Simulation summary

| crystal | symmetry | system | functional | remark | result |
|---|---|---|---|---|---|
| Pt$_{2}$TiSe$_{5}$Te | P3m1, #156 | - | r2SCAN+SOC | - | D(E) averaged from about 0.2 eV below to about 0.2 eV above E$_{F}$ 0.210 states/eV per atom |
| MoWSn$_{2}$Te$_{8}$ | P3m1, #156 | - | r2SCAN | doubtful: it includes the strain energy of another functional's geometry | enthalpy of formation 0.0 eV/atom |
| Zn$_{5}$Be$_{2}$S$_{7}$ | R3m, #160 | (0001)-plane biaxial strain: +3%, cell clamped out of plane | GW (G0W0@r2SCAN) | - | calculated band gap 3.8 eV |
| Ni$_{2}$Ir$_{7}$ | P$\bar{3}$1m, #162 | lattice fixed to that of Co$_{7}$Ni$_{2}$ | MACE-MPA-0 (machine-learned potential) | - | modulus of rigidity (Hill average) 381.8 GPa; aggregate Young's modulus Y (VRH) 1024 GPa; C11 1692 GPa; C12 875.0 GPa; C13 743.1 GPa; C33 1574 GPa |
| WAs2 | Cmc21 | -1.5% uniaxial strain along [001], other dimensions held | r2SCAN | - | mean nearest-neighbour distance 2.452 Å; shortest center-to-vertex distance in the As coordination polyhedron 2.385 Å; longest As–neighbour distance in the first coordination sphere 2.604 Å |
| TiWAl10 | P312 | - | HSE06 | doubtful | magnetic moment 0.1 μ_B/atom |
| V$_{3}$MgN | Pm$\bar{3}$m, #221 | - | TPSS | - | magnetic moment 0.3 μ_B/atom |
| Sn$_{2}$Ir | Fm$\bar{3}$m, #225 | - | LDA (VWN) | - | D(E) averaged from about 0.2 eV below to about 0.2 eV above E$_{F}$ 0.465 states/eV per atom; mean Fermi velocity ⟨v$_{F}$⟩ 7.220 10⁵ m/s |
| Cd$_{3}$Hg$_{2}$SSe$_{4}$ | R3m, #160 | - | HSE06 | - | calculated smallest valence-to-conduction band gap at the same k-point 0.638 eV |
| C$_{3}$Si | Imm2, #44 | - | LDA | - | average volume per atom 9 Å³/atom |
| ZnHg$_{4}$Te$_{5}$ | R$\bar{3}$m, #166 | - | r2SCAN+rVV10 | doubtful: it includes the strain energy of another functional's geometry | enthalpy of formation -0.1 eV/atom |
| GePS | C2/m, #12 | - | r2SCAN+rVV10 | - | enthalpy of formation 0.0 eV/atom |
| SnCuO$_{2}$ | C2/m, #12 | - | r2SCAN+D3(BJ)-ATM | - | average volume per atom 17 Å³/atom |
| AlPt$_{2}$Mn$_{2}$Ti$_{2}$Ge | P$\bar{4}$m2, #115 | - | PET-OMat-S (machine-learned potential) | without LO-TO splitting | maximum zone-center phonon frequency (no LO-TO splitting) 364 cm^-1 |
| SnInNiPd | P4mm, #99 | -1.2% [001] uniaxial strain | PBEsol | - | D(E) averaged from about 0.2 eV below to about 0.2 eV above E$_{F}$ 0.370 states/eV per atom; mean Fermi velocity ⟨v$_{F}$⟩ 6.706 10⁵ m/s; total energy per atom referenced to zero strain 1.323 meV per atom; uniaxial stress σ (positive in tension) -1.899 GPa |
| Ir3Au2 | R-3m | - | r2SCAN | - | mass per unit volume 20.83 g/cc; mean nearest-neighbour distance 2.731 Å; unit-cell edge length a 2.786 Å; cell parameter along the c axis 34.53 Å; ⟨d$_{NN}$⟩ (Au site, 12-fold coordination) 2.818 Å |